First-principles data

compound & space group & case & functional & theoretical energy gap [eV] & expt. \\
\hline
TiSiC$_{2}$ & P6$_{3}$mc & (0001)-plane biaxial strain: +3%, cell clamped out of plane & GGA-PBEsol & 1.05 & - \\
In$_{2}$GaAlP$_{4}$ & Cm & - & GW (G0W0@PBE) & 1.95 & Al0.25Ga0.25In0.5P (alloy, F-43m): band gap 2.25 eV (disordered alloy, at direct-indirect crossover composition) \\